TiCl(OH)4²⁻ (aq), trigonal bipyramidal, doublet by ωB97M-V/SMD//B3LYP-D4 with no outer waters => net atomic charge of titanium from intrinsic atomic orbitals 1.27 e, IAO atomic charge of the chlorine ligand -0.76 e, mean partial charge per coordinated hydroxide in the intrinsic atomic orbital basis -0.63 e, IAO partial charge of the most positively charged hydrogen atom 0.368 e, net spin population (α − β) on Ti 0.97
amorphous In-Ga-O with In:Ga = 1:5, O atom (neighbours Ga at 1.86 Å (which has 4 O), Ga at 1.93 Å (5 O), In at 2.06 Å (5 O); 3.76 Å from the defect) at an O vacancy (charge 0; the missing O was bonded to 3 Ga; nearest metals Ga at 1.5 Å, Ga at 1.6 Å, Ga at 2.3 Å, In at 3.5 Å and Ga at 3.7 Å) by r²SCAN ΔSCF (remark: not checked against measurements; a learned potential made the glass) => ΔBE(O 1s) relative to the O mean in the defect-free film -0.27 eV
H/Ge(111) (1 ML, on-top sites), ordered monolayer of the alkyne C6H10 (Ge-H* + R-C≡CH → Ge-CH=CHR*, R = butyl), molecules packed at 3.61 per nm², 1 to a cell by rev-vdW-DF2 (remark: this kind of calculation missed its lab check; such changes were mostly too negative) => WF shift vs. uncoated substrate (flat-band vacuum-level step) -0.85 eV
Nb (#229), H-O interstitial pair, separated by 3.74 Å, 1 host atom adjacent to both, 4 Nb around H, 6 Nb around O, 108-site supercell by PBEsol on rescaled r²SCAN geometries (remark: not checked against measurements) => binding energy (positive for attraction) 0.012 eV
an O vacancy in amorphous In-Sn-Zn oxide (In:Sn:Zn = 1:1:1) by DFT (r2SCAN) (remark: a learned potential made the glass; not checked against measurements) => std. dev. over sites of the lowest single-hop barrier for the vacancy to move, charge +2 0.31 eV
(101) surface of α-cristobalite SiO2 with 4.9 Q³ silanols/nm², band of the Si-O stretch of OH bonded to Si (the lower in wavenumber of 2 such; one mode per cell) at the reacting site before the step O-Hf(C5H5)(NMe2)2* → O-HfH(C5H5)(NMe2)* + MeN=CH2 (earlier: HfCp(NMe2)3 binds at O-H and loses NMe2 as HNMe2), 1.6 nm² per periodic cell by r²SCAN+rVV10 => ⟨d⟩ of the stretching bonds 1.634 Å, longitudinal interatomic force constant (Cartesian IFC) of the bond 25.1 eV/Å²
freestanding Hf0.5Zr0.5O2 membrane with (-111) faces and 6 cation layers, derived from the monoclinic P21/c polymorph, Hf–Zr alternating planes, no adsorbates, 2 Sc_Hf + 1 V_O / 44 Å², dopants in cation layer 2 counted from the surface by one-shot HSE06 on r²SCAN+rVV10 orbitals and geometries (remark: not checked against measurements; includes a move of the O vacancy to the surface) => Sc doping energy relative to bixbyite Sc2O3 as reactant and monoclinic HfO2 as product 0.426 eV per Sc
excess bromine atom in a-Ta2N, mean of the per-cell values by DFT (r2SCAN) (remark: not checked against measurements; a cell of the glass isn't fully settled; the settled glass's own saddles weren't calculated, which makes the barrier unsure; a most stable site has a host atom moved to another place, and a lower one may have been missed; an unconverged hop may be higher; a site's energy may be too low, if the glass itself settled; a learned potential made the glass) => ZPE contribution to the diffusion activation energy 0.00 eV
(001)-oriented polar orthorhombic Hf0.5Zr0.5O2 (space group Pca2_1) between short-circuited titanium-terminated TiN(111) electrodes, 8 cation planes thick, ordered alloy, rock-salt TiN strained to the film, abrupt single-domain model, polarization relative to cubic fluorite, Al in place of the metal of the electrode's first plane at the top interface, polarized toward the top interface by LDA on r²SCAN+rVV10 geometries (remark: not checked against measurements; the film became distorted at an interface) => out-of-plane internal field E_int in the film (positive if parallel to the polarization) -3.3 MV/cm
surface reaction MoOCl4_ads → MoCl4_ads + O_ads on Mo(110) with 14.3 × 10¹⁴ cm⁻² of preadsorbed Al, slab cell with a surface area of 1.12 nm² by optB88-vdW//rev-vdW-DF2 (remark: the same calculation in rev-vdW-DF2 missed its lab check on clean surfaces' barriers; the saddle has no imaginary mode on a rigid slab) => ETS relative to the gas-phase reactant -3.90 eV, ETS(covered) − ETS(clean), both relative to the gas phase 1.97 eV
amorphous La2O3, reaction La-O + H2O → La-OH + H-O of one molecule with one La-O bond, at one 2.34 Å bond picked as typical, with the attacked La bonded to 7 O, and the leaving O to 4 La at angles of 96°, 102° and 102° to the bond by PBE0-D3(BJ) on r²SCAN+rVV10 geometries (remark: not checked against measurements; a learned potential made the glass; other bonds change too; the search is unsure in glasses with a metal) => pre-reactive complex energy relative to the separated reactants (free molecule and empty glass) 0.23 eV
amorphous In-Ga-O with In:Ga = 3:1, In atom (neighbours O at 2.10, 2.10, 2.22, 2.34 and 2.43 Å; H at 1.82 Å; nearest metal In at 3.23 Å; 1.82 Å from the defect) at interstitial H (charge -1; as H on metal; nearest metals In at 1.8 Å, In at 1.9 Å, Ga at 2.8 Å, In at 3.1 Å and In at 3.4 Å) by LAK on r²SCAN geometries (remark: such values missed their lab check, which had only other elements; a learned potential made the glass; usually not the lowest form at this charge) => ¹¹⁵In quadrupolar coupling constant C_Q -281 MHz, asymmetry parameter η of the electric field gradient tensor 0.81
amorphous In-Zn-O with In:Zn = 2:1, O atom (bonded to 2 In and 2 Zn at 1.99 to 2.22 Å), sample 4, generated by quenching, no defect introduced by LAK on r²SCAN geometries (remark: such values missed their lab check; a learned potential made the glass) => ¹⁷O C_Q 1.88 MHz
surface-fluorinated rutile-type SnO2(110) with an areal F density of 9.3 nm⁻², reaction Sn(N2H4)* + 4 F* → Sn vacancy + SnF4(N2H4)(g) at a top Sn atom (originally bonded to 5 O and 1 F), 1.29 nm² slab cell by r²SCAN+rVV10 (remark: not checked against measurements; a state may be metastable; sensitive to the slab's thickness) => E_des of the etch product 5.70 eV
Pmc21 MgZnO2 doped with 2.6×10^21 cm^-3 Hf on Zn sites (12.5% substitution), ordered alloy supercell, periodic charge-neutral doping, pristine r2SCAN lattice constants, SOC not included by TASK on r²SCAN geometries (remark: not checked against measurements; the host is distorted throughout the cell) => change in energy with doping of the lowest level arising from valence band edge splitting -0.496 eV, share of the valence-band-edge spectral weight in the lowest split level 13 %, energy of the second-lowest VBM-derived level in the doped crystal relative to the undoped VBM -0.125 eV, spectral weight of the second-lowest sublevel of the split valence band edge 49 %
interstitial H near the interface of GeO2 on Ge(111), 1.2 Å into the amorphous GeO2 from interface 1, bonded to 1 O at charge +1, bonded to 1 O at charge -1 by hybrid DFT (HSE06) (remark: one site in one model) => total spin magnetization in charge state +1 0.00 Bohr magnetons, shortest bond length of the H atom, to O, charge state +1 0.990 Å, partial charge of the hydrogen atom from intrinsic atomic orbitals, charge state +1 0.40 e